DFT results

HSE06 predicts that ordered SrZr0.25Ti0.75O3 (#47) (at 2 GPa) has a calculated band gap of 3.57 eV.
r2SCAN gives ordered InGa0.5Al0.5O3 (#8) (ε_biax = +2% in the (001) plane) a mean electron effective mass of 0.24 m_e.
WC gives spinel CdY2Se4 a calculated smallest direct gap of 0.518 eV.
r2SCAN predicts that MgSc2C2 (#187) has a formation energy of -0.02 eV/atom.